Computed values

compound	symmetry	theory	remark	energy of mixing from TaW3Mo2 and TaTi3Mo2 in the P4/mmm structure [meV/atom]
Ta2Ti5WMo4	I4/mmm	LDA	doubtful: it includes the strain energy of another functional's geometry	-0.063